Computed values

## AgSnAsTe3 in P21/m, electrons
HSE06+SOC results
maximum S²σ/τ at 300 K: 17 ×10¹⁰ W/(m K² s)
maximum S²σ/τ at 600 K: 40 ×10¹⁰ W/(m K² s)
maximum S²σ/τ at 900 K: 62 ×10¹⁰ W/(m K² s)

## As4CdGe2Zn in I-4, hole carriers
HSE06+SOC results
maximum S²σ/τ at 300 K: 8.2 ×10¹⁰ W/(m K² s)
maximum S²σ/τ at 600 K: 29 ×10¹⁰ W/(m K² s)
maximum S²σ/τ at 900 K: 56 ×10¹⁰ W/(m K² s)

## La2NiMnO6 in P21/c, at 600 K
r²SCAN+U results
frequency ω at which the normalized cumulative κL of 100 nm grains reaches 50%: 69 cm-1
frequency ω at which the normalized cumulative κL of 100 nm grains reaches 90%: 312 cm-1

## B12Br12Cs2 in R-3
r²SCAN and r²SCAN+rVV10 results
highest infrared-active longitudinal optical mode frequency: 994 cm-1

## H6Na4Ru in R-3c
r2SCAN meta-GGA results
ε(0): 10

## Co3Mg2O8 in P6_3mc
r²SCAN+U results
phonon cut-off frequency ν_max: 758 cm-1
first moment of the normalized phonon density of states: 446 cm-1
Debye temp. (from avg. phonon frequency): 856 K
maximum phonon gap width Δω_max: 0 cm-1
zero-point energy: 83.0 meV/atom
specific heat at constant volume at 298 K: 0.624 J/g·K

## 4H-CSi
r2SCAN meta-GGA results
maximum squared thickness-shear coupling factor: 0.0 %
maximum effective transverse piezoelectric coefficient e31,f: 0.05 C m⁻²
maximum thin-film energy harvesting figure of merit: 0 GPa

## SbSe2 in C2/m, hole carriers
r²SCAN+SOC results
remark: The undoped crystal's own electrons and holes change the coefficient by 10 μV/K or more up to 10¹⁹ per cm³ at 900 K, and the second set's often at heavier doping and lower temperature too. Those values hang on the gap, and on giving electrons and holes the same relaxation time. r2SCAN usually makes a gap too narrow. HSE06 gives these bands a gap of 1.14 eV
thermopower at 300 K for a doping level of 1e+18 cm⁻³: 625 uV/K
thermopower at 300 K for a doping level of 1e+19 cm⁻³: 427 uV/K
thermopower at 300 K for a doping level of 1e+20 cm⁻³: 237 uV/K
thermopower at 300 K for a doping level of 1e+21 cm⁻³: 73 uV/K

## O4PbS in Pnma, negative charge carriers (e⁻)
HSE06+SOC results
maximum S²σ/τ at 300 K: 14 ×10¹⁰ W/(m K² s)
maximum S²σ/τ at 600 K: 24 ×10¹⁰ W/(m K² s)
maximum S²σ/τ at 900 K: 28 ×10¹⁰ W/(m K² s)

## ZnSnP14 in Pnma, holes
HSE06 hybrid DFT results
thermopower at 900 K for a doping level of 1e+18 cm⁻³: 736 uV/K
thermopower at 900 K for a doping level of 1e+19 cm⁻³: 537 uV/K
thermopower at 900 K for a doping level of 1e+20 cm⁻³: 339 uV/K
thermopower at 900 K for a doping level of 1e+21 cm⁻³: 145 uV/K

## ZnFeSnF6 in C2
r²SCAN+U and HSE06 results
optical permittivity ε_opt: 2.67
vibrational part of the static dielectric constant: 13.8
refraction index: 1.64
double refraction: 0.016
electronic zero-frequency reflectivity R(0): 0.058
electronic polarisability: 11.1 Å³ per formula unit

## Cu3S3SeV in R3m
HSE06 hybrid DFT results
optical permittivity ε_opt: 6.18
refraction index: 2.49
double refraction: 0.028
electronic zero-frequency reflectivity R(0): 0.182
electronic polarisability: 24.2 Å³ per formula unit